Computed values

transition-state theory on optB88-vdW//r2SCAN+rVV10 predicts that the reaction C5H7N2* + H2 → IMe + H* at a full inhibitor layer of 1,3-dimethylimidazol-2-ylidene (bound by IMe → C5H7N2* + ½ H2; 3.4 per nm²) on bare TiN(100) (1.78 nm² cell, gas at 10 Pa) (remark: r2SCAN+rVV10 missed its lab check on layers' densities and losses; a higher saddle may lie on the way) has an Arrhenius activation energy at 250 °C, relative to the adsorbed state of 0.98 eV, a log10 of the first-order rate constant for reaction of the adsorbed species, in s⁻¹, at 250 °C of 0.9, a common logarithm of the rate coefficient for the reverse process (per second) at 250 °C of 6.8 and a log10 of the reaction probability at 250 °C of -15.6.